Formula, Space group, Case, Functional, Remark, Result
Ti2WAl, Fm-3m, "(110) surface, 8.9 Å film", HSE06, doubtful: it includes the strain energy of another functional's geometry, surface energy 2.42 J/m2
Na4RuH6, R-3c, "Re substituting for Ru, 1 in 4", PBEsol, -, substitution energy 2.22 eV
(001)-oriented orthorhombic ScTiNi surface, No. 62, film thickness 7.3 Å, r2SCAN+rVV10, -, work function 2.99 eV
chromium gallium carbide MAX phase, -, -, PBEsol, -, density of states within about 0.4 eV of the Fermi level 0.896 states/eV per atom